Calculated properties

At the PBEsol level, the band of the antisymmetric N-H stretch of hydrogen-bonded NH2 bonded to Si (one mode per cell) at the reacting site after the step N-H* + Hf(NEtMe)4 → N-Hf(NEtMe)3* + HNEtMe on NH$_2$-functionalized (101) face of α-cristobalite SiO$_2$ (4.9 groups/nm²) (in-plane cell area of 1.6 nm²) (remark: such values missed their lab check in r2SCAN+rVV10; one of several forms of this termination; the product may have lower forms) shows a harmonic wavenumber of 3368 1/cm.

According to r2SCAN+rVV10, the band of the symmetric Si-H stretch of SiH3 bonded to Si (one mode per cell) at the reacting site after the step SiH4(g) → SiH3* + H* (at two neighbouring top atoms (bare Si and bare Si)) on otherwise H-saturated Si(111) surface (in-plane cell area of 1.2 nm²) (remark: the product may have lower forms) has a harmonic wavenumber of 2199 1/cm, an anharmonic frequency (Morse estimate) of 2122 1/cm and a harmonic wavenumber with deuterium substituted for hydrogen of 1564 1/cm.

According to rev-vdW-DF2, the band of the antisymmetric stretch of H bonded to two Si (one mode per cell) at the reacting site after the step Si2H6(g) → Si2H5* + H* (at the two atoms of one dimer (bare Si and bare Si)) on clean Si0.75Ge0.25(001)-2×1 (2.4 nm² cell) (remark: the product may have lower forms) has a harmonic wavenumber of 1726 1/cm.

According to PBEsol at r2SCAN's lattice, N on C's site next to interstitial H in C (Fd-3m) (charge 0, C3v symmetry, local vibrational mode: the 2nd highest of 2, a bend or wag of H across its bonds to C and N, 2-fold degenerate) has a harmonic wavenumber of 1391 1/cm.

According to PBEsol, the band of the antisymmetric C-H stretch of CH3 bonded to Si (6 modes per cell) at the reacting site after the step N-H* + SiMe3(NMe2) → N-SiMe3* + HNMe2 on NH$_2$/H-terminated AlN(10$\bar{1}$0) (one NH$_2$ on each surface Al, one H on each surface N) (in-plane cell area of 0.9 nm²) (remark: the product may have lower forms) has an intensity-weighted centroid of the harmonic frequencies of 3028 1/cm.

At the r²SCAN level, the C$_\text{Al}$-C$_\text{O}$ complex in α-Al$_2$O$_3$ (R$\bar{3}$c, #167) (charge +3, C1 symmetry, local vibrational mode: the 3rd highest of 4, shared by the defect's C and C) (remark: its lab check passed, but had no case like this; the structure may be metastable in r2SCAN) shows a harmonic wavenumber of 997 1/cm and a harmonic frequency with both ¹²C atoms of the defect replaced by ¹³C of 974 1/cm.

According to r2SCAN+rVV10, the band of the antisymmetric C-H stretch of CH3 bonded to C (mixed with the antisymmetric C-H stretch of CH2 bonded to C and S; the lower in wavenumber of 2 such; one mode per cell) at the reacting site after the step EtSH → SEt* + H* (EtSH dissociates at a bond to H) on bare Cu(111) (0.9 nm² cell) (remark: such values missed their lab check in r2SCAN+rVV10; the product may have lower forms) has a harmonic wavenumber of 3056 1/cm, an anharmonic frequency (Morse estimate) of 2927 1/cm and a harmonic wavenumber with deuterium substituted for hydrogen of 2260 1/cm.

At the PBEsol at r2SCAN's lattice level, the C$_\text{Si}$-H$_\text{i}$ complex in beta-Si$_3$N$_4$ (charge -3, C1 symmetry, local vibrational mode: the 2nd highest of 3 found about its light atoms, a bend or wag of H across its bond to C) (remark: further local modes may be missing) shows a harmonic wavenumber of 1355 1/cm.

According to PBEsol at r2SCAN's lattice, the B$_\text{C}$-F$_\text{C}$ complex in 4H-SiC (4H polytype, charge +2, Cs symmetry, local vibrational mode: the highest of 2, mainly a stretch of Si-B) (remark: may lie within the host's longitudinal optical band) has a harmonic wavenumber of 971 1/cm.

At the PBEsol at r2SCAN's lattice level, the Mg$_\text{Zn}$-Si$_\text{Ga}$ complex in indium gallium zinc oxide InGaZnO$_4$ (P2/m, #10) (Ga and Zn ordered in rows, charge +1, C1 symmetry, local vibrational mode: the 2nd highest of 4) (remark: its lab check passed, but had no case like this) shows a harmonic wavenumber of 819 1/cm.

At the r²SCAN level, Si on Hf's site next to interstitial H in HfSiO4 (I41/amd) (charge +1, C1 symmetry, local vibrational mode: the 3rd highest of 3, a bend or wag of H across its bond to O, in a phonon gap) (remark: its lab check passed, but had no case like this) shows a harmonic wavenumber of 736 1/cm.

According to ωB97X-D3(BJ), gaseous SF2⁺ (doublet, cation of: sulfur difluoride) has a mode 1 harmonic frequency (3 modes sorted low to high) of 411 1/cm, a mode 2 harmonic frequency (3 modes sorted low to high) of 1014 1/cm and a mode 3 harmonic frequency (3 modes sorted low to high) of 1034 1/cm.

At the ωB97X-D3(BJ) level, gaseous GeBr2 (name: dibromogermylene) shows a mode 1 harmonic frequency (3 modes sorted low to high) of 108 1/cm, a mode 2 harmonic frequency (3 modes sorted low to high) of 298 1/cm and a mode 3 harmonic frequency (3 modes sorted low to high) of 309 1/cm.

At the PBEsol at r2SCAN's lattice level, the Al$_\text{Hf}$-H$_\text{i}$ complex in hafnium zirconium oxide HfZrO$_4$ (Pc, #7) (polar orthorhombic phase, Hf and Zr in alternate (001) planes, charge -2, C1 symmetry, local vibrational mode: the 2nd highest of 3) shows a harmonic mode frequency ω (96-site supercell, Brillouin zone sampled at one point) of 1153 1/cm.

According to RPBE at r2SCAN's lattice, the H$_\text{i}$-H$_\text{i}$ complex in gallium nitride GaN (charge 0, C3v symmetry, local vibrational mode: the highest of 3, mainly a stretch of H-H) has a harmonic wavenumber of 4323 1/cm.

According to RPBE at r2SCAN's lattice, N on Se's site next to interstitial H in zinc-blende ZnSe (F-43m) (charge 0, C3v symmetry, local vibrational mode: the 3rd highest of 4, 2-fold degenerate) has a harmonic mode frequency ω (64-site supercell, Brillouin zone sampled at one point) of 507 1/cm.